First-principles data

monoclinic ordered Ta0.5Nb0.5OI2 in Cm, No. 8 | r2SCAN+rVV10 (remark: without LO-TO splitting) | highest optical phonon frequency at Γ: 394 cm-1
Ca(IO3)2 in P21 | r²SCAN (remark: without LO-TO splitting) | highest optical phonon frequency at Γ: 847 cm-1
rankinite (Ca3Si2O7) | r²SCAN (remark: without LO-TO splitting) | highest optical phonon frequency at Γ: 1050 cm-1
orthorhombic ordered K0.75Na0.25F in Fmm2, No. 42 | r²SCAN (remark: without LO-TO splitting) | highest optical phonon frequency at Γ: 262 cm-1
trigonal Tl2CaS2 in P-3m1, No. 164 | r²SCAN (remark: without LO-TO splitting) | highest optical phonon frequency at Γ: 262 cm-1
RuOsGe3 in Pbcn | r2SCAN+rVV10 (remark: without LO-TO splitting) | highest optical phonon frequency at Γ: 335 cm-1
Mg2NbN3 in P-1 | r²SCAN (remark: without LO-TO splitting) | highest optical phonon frequency at Γ: 728 cm-1
orthorhombic In2TiO5 in Imm2, No. 44 | PBE (remark: without LO-TO splitting) | highest optical phonon frequency at Γ: 756 cm-1